RhH(PF3)2* dissociation to Rh(PF3)2* + H* on the RhAl(110) surface exposing both Al and Rh by r²SCAN+rVV10//rev-vdW-DF2 (remark: this method puts whole depositions too far uphill) => ΔE_r (each adsorbed species calculated separately) -0.26 eV